We ran LDA on Ba/W co-substituted Pca2₁ Hf0.5Zr0.5O2 (Ba on 6.25% of cation sites, W on 6.25% of cation sites) (no applied stress, random alloy modelled by one Hf14Zr14Ba2W2O64 SQS, single-domain, axis convention: 1 the longest axis, 3 parallel to P on the fluorite-referenced branch) (remark: not checked against measurements) and found that its stiffness tensor element c11 is 335 GPa, its stiffness tensor element c22 is 363 GPa, its stiffness tensor element c33 is 340 GPa, its stiffness tensor element c23 is 139 GPa, its stiffness tensor element c13 is 118 GPa and its stiffness tensor element c12 is 147 GPa.